Calculated properties

bare Mo(110) vs. AlN(0001), surface Al atoms ¾ NH2-capped and ¼ NH3-capped, initial uptake of MoCl5 after the inhibitor 3-hexyne (100 Pa; a full layer wherever it stays), gas-phase precursor at a pressure of 10 Pa by transition-state theory on r²SCAN+rVV10 (no better than guessing on published processes) (remark: this method missed its lab check on sticking probabilities; first steps on ideal surfaces, not a film's selectivity; the limits are for a further step that takes 1 s or no time; this approach missed its lab check on selectivity; uptake on AlN may be too low; uptake on Mo(110) is rough) => lower bound on the base-10 logarithm of the uptake rate on Mo(110) relative to AlN at 400 °C 1.2, lower bound on the base-10 logarithm of the uptake rate on Mo(110) relative to AlN at 550 °C -1.4, upper bound on log10 of the uptake-rate ratio, Mo(110) to AlN, at 400 °C 3.6, upper bound on log10 of the uptake-rate ratio, Mo(110) to AlN, at 550 °C 3.8